Computed values

compound  symmetry  system  functional  E_surf [J m⁻²]
Pt2Au  Fd-3m  (111) surface  PBE  0.93
Ir2SrGe2  I4/mmm, No. 139  (001) face, differently terminated  r2SCAN  1.02
ZnIrLi2  F-43m, No. 216  (110) face  r2SCAN  1.14
AgSe  Fm-3m, No. 225  (111) face  r2SCAN  0.46